Simulation summary

Compound, Case, Method, Remark, (6+/5+) transition level above the valence band [eV], (6+/5+) transition level below the conduction band [eV]
monoclinic HfO2, "nitrogen on the oxygen site, 3-coordinate O site, mean O–Hf bond length 2.08 Å, spin-only moments 1 μB (charge +6) and 0 μB (charge +5), charge +5 in a higher-lying local minimum", r²SCAN, it has rearranged away from the named sites; an unsure charge correction; one charge would lose its carrier to a band; the host itself traps this carrier about as well; this method missed its lab check, -0.36, 4.95